sapphire (alumina), (C_O–Hᵢ) defect complex, net magnetization 0 μB (q = +3), 1 μB (q = +2), metastable geometry for q = +2; HISS (remark: it has rearranged away from the named sites; one charge is never the lowest (negative U); such values missed their lab check); relaxation energy (charge +3, from the geometry of charge +2) 3.37 eV; relaxation energy (charge +2, from the geometry of charge +3) 4.40 eV
a-Ta₂O₅ (4.7 OH/nm²), Ti atom (in C4H12N2Ti; bonded to 2 N, and to 3 O of the surface) of the adsorbed product of the step O-H* + O-Ti(NMe2)3* → (O)2Ti(NMe2)2* + HNMe2 (earlier: Ti(NMe2)4 binds at O-H and loses NMe2 as HNMe2), adsorbed at a surface density of 0.79 × 10¹⁴ per cm²; r2SCAN ΔSCF on r2SCAN+rVV10 geometries (remark: its lab check passed, but had no case like this; one small patch, and a learned potential made the glass; the surface is metastable, as it has a lower form; its calibration, in a metal, may not carry over; the product may have lower forms; less sure for a transition metal in a compound); core-level Ti 2p3/2 binding energy (from the vacuum level of the adsorbate-free surface, calibrated to one measured line) 460.95 eV
amorphous In-Zn oxide (In:Zn = 5:1), O atom (bonded to 2 In and 1 Zn; to 3 In and 1 Zn without the defect; 3.50 Å from the defect) at an O vacancy holding one H (charge +1; as H on metal; the missing O was bonded to 4 In; nearest metals In at 2.0 Å, In at 2.4 Å, In at 2.5 Å, In at 2.7 Å and Zn at 3.1 Å); HSE06 on r2SCAN geometries (remark: such values missed their lab check; a learned potential made the glass; the sign means little, as η is near 1); quadrupole coupling C_Q of ¹⁷O 3.76 MHz
clean Ru(0001) surface, band of the torsion of CH3 bonded to three Ru (one mode per cell) at the reacting site after the step NMe2* → NMe* + CH3* (earlier: NMe2 is adsorbed alone), lateral cell size 1.0 nm²; PBEsol (remark: not checked against measurements; the product may have lower forms); infrared intensity (per cell, field normal to the surface) 0.0 km/mol
Si₀.₅Ge₀.₅(100) 2×1 with a single Cl bonded to each dimer atom, etch step H(g) → H (on its neighbour Si), with the surface's Si-Si parted (the first reaction of H• near the Si-Si back bond of (*Ge)(*GeCl)(*Si)SiCl), lateral cell area of 1.22 nm²; transition-state theory on RPBE//r2SCAN+rVV10 (remark: r2SCAN+rVV10 missed its lab check on barriers; a lower path may exist; another bond may react more easily; one random arrangement of the alloy; semilocal DFT tends to lower or remove radicals' barriers; the saddle may be that of another motion); log10 of the rate of crossing the barrier in s⁻¹ (from the gas at 1 Torr, per free site, 25 °C) 1.4; log10 of the rate of crossing the barrier in s⁻¹ (from the gas at 1 Torr, per free site, 250 °C) 3.1; log10 of the rate of crossing the barrier in s⁻¹ (from the gas at 1 Torr, per free site, 600 °C) 4.0
α-quartz SiO₂(0001) bearing 9.7 nm⁻² geminal silanols, OH-to-F exchanged at 6.3 nm⁻², one impact of a neutral 50 eV Ar atom, normal incidence, impact line 0.42 Å from a top F atom and 1.70 Å from a H atom 0.1 Å below the top, slab at 0 K; r2SCAN molecular dynamics (remark: not checked against measurements; the total energy wasn't well conserved; one trajectory, not a mean); kinetic energy of the reflected Ar 1.10 eV; share of its energy that the reflected Ar keeps 2.2 %
Ti₂AlN (No. 194), bound Cl–vacancy pair, with the vacancy on the Ti site,, Cl with 3 Ti neighbors, one Al vacates its site to form the antisite Al_Ti, incl. vacancy formation, μ_Cl from Cl₂(g), μ_Ti from pure Ti; PBEsol on rescaled r2SCAN geometries (remark: not checked against measurements); solution energy (without zero-point energy) 2.77 eV; solution energy (with zero-point energy from r2SCAN) 2.80 eV
an extra N atom in amorphous Ta75Si25, in one cell, at the highest saddle of the easiest endless path, with nearby atoms Ta 1.93, Ta 1.95, Ta 2.03, Ta 2.38 Å away, without zero-point energy; r2SCAN (remark: not checked against measurements; for H in metallic glasses such barriers are mostly above the measured ones; a learned potential made the glass); activation energy of permeation (per atom, from N2 gas) -0.20 eV; activation energy of diffusion 2.66 eV
2H-molybdenum disulfide, N_S, 2H polytype, at the measured lattice, charge -1, C3v symmetry, atom: the defect's N, with 3 Mo as neighbours; r2SCAN; on-site force constant (stiffest axis, with all other atoms held) 15.9 eV/Å²; on-site force constant (middle axis, with all other atoms held) 14.8 eV/Å²; on-site force constant (softest axis, with all other atoms held) 14.6 eV/Å²
Ti (P63/mmc), interstitial F at the I2 stacking fault on (0001); PBEsol on r2SCAN geometries (remark: not checked against measurements; the reference site may not be converged); segregation energy (on the lowest site in the fault, negative if bound) -0.212 eV
SiO₂/Si₃N₄, N atom (bonded to 3 Si at 1.72 to 1.74 Å; 2.5 Å from the defect's centre; 3.2 Å into the amorphous Si3N4 from the interface) at an N dangling bond (backed by two Si) with Se in place of the N (charge 0; 5.6 Å into the amorphous Si3N4 from the interface) in a stack; PBEsol ΔSCF on HSE06 geometries (remark: atoms' shifts narrowly missed their lab check; one small model of the interface); core-level N 1s binding-energy shift (relative to the mean line inside the amorphous Si3N4 without the defect) -0.42 eV; initial-state part of the N 1s shift (relative to the mean line inside the amorphous Si3N4 without the defect) -0.49 eV; final-state (screening) part of the N 1s shift (relative to the mean line inside the amorphous Si3N4 without the defect) 0.07 eV
an O vacancy with added N near the interface of monoclinic HfO2(001) on amorphous SiO2, 1.5 Å into the monoclinic HfO2 from interface 1; HSE06 (remark: one site in one model; a metastable level; the defect moves or rebonds away from this site; includes a wider rearrangement of the stack; this method missed its lab check); transition level above valence band of monoclinic HfO2 (+4/+3) 0.42 eV
gaseous PH2Ph, name: phenylphosphine; binary-encounter-Bethe (BEB) theory on G0W0 levels//ωB97X-D3(BJ) (remark: not checked against measurements); electron energy at the peak of the ionization cross section 68 eV
HZO (HfZrO₄) (No. 7), (Si_Hf–Si_Hf) defect complex, polar orthorhombic phase, Hf and Zr in alternate (001) planes, charge -1, spin 1/2, about C1 symmetry, nucleus: O with 1 Si at 1.67 Å and 2 Zr at 2.19 to 2.38 Å, 2.38 Å from the atom with the most spin; DD-PBE0 on HSE06 geometries (remark: this charge is never the stable one); isotropic ¹⁷O hyperfine coupling a -1.33 MHz; axial ¹⁷O hyperfine coupling b (A∥ = a + 2b) -3.24 MHz; quadrupole coupling eQVzz/h of ¹⁷O -3.62 MHz; net spin on the atom (in its Voronoi cell) 0.044 electrons
aminated m-HfO₂(001) carrying 3.8 μ2-NH₂ and 3.8 μ2-OH per nm², band of the rock of CH3 bonded to Si (the 3rd highest in wavenumber of 3 such; one mode per cell) at the reacting site after the step N-H* + SiMe3(NMe2) → N-SiMe3* + HNMe2, lateral cell size 1.1 nm²; r2SCAN+rVV10 (remark: such values missed their lab check in r2SCAN+rVV10; the product may have lower forms); harmonic wavenumber 664 cm-1; harmonic wavenumber with D in place of H 499 cm-1
amorphous In-Ga mixed oxide with a molar In-to-Ga ratio of 1:2, O atom (neighbours Ga at 1.83 Å (which has 4 O), In at 2.12 Å (5 O), In at 2.17 Å (5 O); 2.51 Å from the defect) at an O vacancy holding one H (charge +1; as H on metal; the missing O was bonded to 2 In and 1 Ga; nearest metals Ga at 1.7 Å, In at 2.1 Å, In at 2.3 Å, Ga at 3.4 Å and Ga at 3.5 Å); r2SCAN (remark: not checked against measurements; a learned potential made the glass; without the cell's charged background, about 0.2 eV higher per unit of positive charge; with the core hole its sign may differ); initial-state O 1s binding-energy shift (relative to its element's mean in the defect-free film) 0.31 eV; initial-state O 1s binding-energy shift (relative to the same atom without the defect) 0.82 eV